crystal; space group; functional; states at the Fermi level [per eV per atom]
trigonal CaY₂S₃; #164; r²SCAN; 0.30
tetragonal TiTa₄Nb₄; #139; r²SCAN; 1.32